Calculated properties

Compound; Case; Functional; Remark; Standard deviation over atoms of the initial-state O 1s shift [eV]; Lowest initial-state O 1s binding-energy shift (relative to their mean) [eV]; Highest initial-state O 1s binding-energy shift (relative to their mean) [eV]
amorphous InGaO_x (In/Ga = 1/5); 108 O atoms, defect-free, quenched sample 6; r²SCAN; "not checked against measurements; a learned potential made the glass"; 0.42; -1.49; 0.89